Computed values

1. loss of one H atom from adsorbed Ni(CH2CHCH2) to the surface, forming Ni(CH2CHCH)* and H*, on Al-terminated Ni2Al3(10-11): optB88-vdW//rev-vdW-DF2 (remark: the same calculation in rev-vdW-DF2 missed its lab check) activation barrier from the adsorbed reactant 1.03 eV
2. the reaction HCOOH* → HCOO* + H* on Mo(110) precovered with 10.7 CO per nm², 1.12 nm² cell: r2SCAN+rVV10//rev-vdW-DF2 (remark: the same calculation in rev-vdW-DF2 missed its lab check on clean surfaces' barriers) activation barrier from the adsorbed reactant 0.86 eV, reverse activation barrier from the separately adsorbed products 1.84 eV, energy of the transition state less that on the clean surface, both relative to the gas 1.18 eV
3. the reaction AlH2(acac)* → AlH2* + acac* on Al/Cu-terminated θ-CuAl2(101), acac: acetylacetonate: rev-vdW-DF2 (remark: this method missed its lab check; DFT didn't follow the whole path) activation barrier from the adsorbed reactant 1.02 eV, energy of the transition state relative to the gas-phase reactant -0.53 eV
4. the reaction CoCl2* → CoCl* + Cl* on Si-terminated CoSi2(111) precovered with 5.4 CH3 per nm², 1.12 nm² cell: optB88-vdW//rev-vdW-DF2 (remark: the same calculation in rev-vdW-DF2 missed its lab check on clean surfaces' barriers; the surface itself rearranges; the layer rearranges into a lower form than its reference; the saddle has no imaginary mode on a rigid slab) activation barrier from the adsorbed reactant 0.48 eV, reverse activation barrier from the separately adsorbed products 0.95 eV
5. reaction Zn(iPr-amd)(C2H5)* → Zn(iPr-amd)* + C2H5* on Cu(111), iPr-amd: N,N'-diisopropylacetamidinate: optB88-vdW//rev-vdW-DF2 (remark: the same calculation in rev-vdW-DF2 missed its lab check) activation barrier from the adsorbed reactant 0.66 eV, energy of the transition state relative to the gas-phase reactant -1.02 eV
6. reaction Ru(dmbd)(CO)3* → Ru(CO)3* + dmbd* on Al-terminated RuAl(100) precovered with 4.3 C2H5 per nm², 1.61 nm² cell, dmbd: 2,3-dimethylbutadiene: RPBE//rev-vdW-DF2 (remark: a lower path may have been missed; DFT didn't follow the whole path; the reactant is unbound in this method, so this means little) activation barrier from the adsorbed reactant 2.78 eV
7. reaction Ru(acac)2(CO)2* → Ru(CH3C(O)CHC(CH2)O)(acac)(CO)2* + H* on Ru(10-15) precovered with 5.9 Si per nm², 1.69 nm² cell, acac: acetylacetonate: r2SCAN+rVV10//rev-vdW-DF2 (remark: the same calculation in rev-vdW-DF2 missed its lab check on clean surfaces' barriers) activation barrier from the adsorbed reactant 0.41 eV, energy of the transition state relative to the gas-phase reactant -1.99 eV
8. the reaction (CH3)2NNH2* → N(CH3)2* + NH2* on Ir(111) precovered with 7.8 NH per nm², 1.03 nm² cell: RPBE//rev-vdW-DF2 (remark: the layer has a lower arrangement that the search missed) activation barrier from the adsorbed reactant 1.80 eV
9. reaction ScCp2Cl* → ScCp2* + Cl* on Al/Sc-terminated Al3Sc(111) precovered with 6.9 Cl per nm², 2.03 nm² cell: r2SCAN+rVV10//rev-vdW-DF2 (remark: the same calculation in rev-vdW-DF2 missed its lab check on clean surfaces' barriers; an adsorbed state may be short-lived; the barrier may be too high, as the path starts above the reactants' lowest state) activation barrier from the adsorbed reactant 0.74 eV
10. N2H4* → NH2NH* + H* on Rh(111) precovered with 9.9 CO/nm², 1.01 nm² cell: optB88-vdW//rev-vdW-DF2 (remark: the same calculation in rev-vdW-DF2 missed its lab check on clean surfaces' barriers) activation barrier from the adsorbed reactant 1.50 eV, reverse activation barrier from the separately adsorbed products 1.23 eV, energy of the transition state less that on the clean surface, both relative to the gas 0.24 eV
11. the reaction Si3H8* → SiH3SiH2SiH2* + H* on Si-terminated tetragonal MoSi2(112) precovered with 5.6 I per nm², 1.24 nm² cell: optB88-vdW//rev-vdW-DF2 (remark: the same calculation in rev-vdW-DF2 missed its lab check on clean surfaces' barriers; the surface itself rearranges; the barrier may be far too high, as the path may not begin at the reactant's lowest pose; the layer rearranges into a higher form than its reference, and a lower one may exist; the search may have missed a lower arrangement of the layer) activation barrier from the adsorbed reactant 1.24 eV
12. elementary step *CH2 → *CH + *H over Sc/Si-terminated ScSi(010) (lattice parameters ordered c < a < b): r2SCAN+rVV10//rev-vdW-DF2 (remark: the same calculation in rev-vdW-DF2 missed its lab check) activation barrier from the adsorbed reactant 1.01 eV
13. the reaction SiCl3* → SiCl2* + Cl* on Ru/Si-terminated CsCl-type RuSi(110) precovered with 14.4 Si per nm², 0.97 nm² cell: RPBE//rev-vdW-DF2 activation barrier from the adsorbed reactant 0.84 eV
14. loss of one H atom from adsorbed CH2CHCCH to the surface, forming CHCHCCH* and H*, on Al-terminated NiAl(100): rev-vdW-DF2 (remark: this method missed its lab check) activation barrier from the adsorbed reactant 1.17 eV, energy of the transition state relative to the gas-phase reactant -2.65 eV
15. surface reaction BBr2_ads → BBr_ads + Br_ads on single-crystal W(110): RPBE//rev-vdW-DF2 activation barrier from the adsorbed reactant 0.01 eV
16. reaction Ni(dmap)2* → Ni(CH3N(CH3)CH2C(CH3)O)(dmap)* + H* on Ni/Si-terminated NiSi(010) (axes b < a < c), dmap: 1-dimethylamino-2-propoxide: optB88-vdW//rev-vdW-DF2 (remark: the same calculation in rev-vdW-DF2 missed its lab check; a much lower path may exist) activation barrier from the adsorbed reactant 1.43 eV, energy of the transition state relative to the gas-phase reactant -2.39 eV
17. the reaction Cu(acac)2* → Cu(CH3C(O)CHC(CH2)O)(acac)* + H* on Al/Cu-terminated η2-CuAl(001) (axes b < c < a), acac: acetylacetonate: rev-vdW-DF2 (remark: this method missed its lab check; it probably has a faster way to split) activation barrier from the adsorbed reactant 0.70 eV, energy of the transition state relative to the gas-phase reactant -3.70 eV
18. the reaction Co(acac)3* → Co(acac)2* + acac* on Co/Si-terminated CoSi(100) precovered with 5.1 Cl per nm², 1.56 nm² cell, acac: acetylacetonate: optB88-vdW//rev-vdW-DF2 (remark: the same calculation in rev-vdW-DF2 missed its lab check on clean surfaces' barriers; only an estimate, as no saddle converged) activation barrier from the adsorbed reactant 1.22 eV, energy of the transition state relative to the gas-phase reactant 0.27 eV
19. reaction Hf(N(CH3)2)3(Cp)* → Hf(cyclo[CCHCHCHCH])(N(CH3)2)3* + H* on Hf/N-terminated HfN(100): optB88-vdW//rev-vdW-DF2 (remark: the same calculation in rev-vdW-DF2 missed its lab check) activation barrier from the adsorbed reactant 0.82 eV, energy of the transition state relative to the gas-phase reactant -1.83 eV
20. loss of one Cl atom from adsorbed SiCl3OCH(CH3)2 to the Si/Ti-terminated Ti5Si3(0001) surface, leaving SiCl2OCH(CH3)2* and Cl*: RPBE//rev-vdW-DF2 (remark: the program warned about an electronic state; an earlier saddle may be higher; further bonds break past the saddle; the top lies below the separated reactants or products) activation barrier from the adsorbed reactant -0.04 eV, energy of the transition state relative to the gas-phase reactant -0.84 eV
21. scission of CH2OH* into CH2* and OH* on Al-terminated ZrAl3 (110) in the D0₂₃ (ZrAl3-type) structure: r2SCAN+rVV10//rev-vdW-DF2 (remark: the same calculation in rev-vdW-DF2 missed its lab check) activation barrier from the adsorbed reactant 0.86 eV
22. surface reaction CH3OH* → CH3* + OH* on C54 TiSi2(131) (Si/Ti termination, a < b < c setting): RPBE//rev-vdW-DF2 activation barrier from the adsorbed reactant 1.20 eV, energy of the transition state relative to the gas-phase reactant 0.43 eV
23. surface reaction SiH2F_ads → SiHF_ads + H_ads on single-crystal Pt(111): rev-vdW-DF2 (remark: this method missed its lab check; the saddle is mainly another motion than the bond's breaking) activation barrier from the adsorbed reactant 0.02 eV
24. MoCl5* → MoCl4* + Cl* on H-precovered, Si-terminated Mo3Si(110) (14.8 H/nm²), 1.35 nm² cell: r2SCAN+rVV10//rev-vdW-DF2 (remark: the same calculation in rev-vdW-DF2 missed its lab check on clean surfaces' barriers; the layer rearranges into a higher form than its reference, and a lower one may exist; a lower path, on which other bonds change too, may exist) activation barrier from the adsorbed reactant 0.24 eV, energy of the transition state less that on the clean surface, both relative to the gas 0.19 eV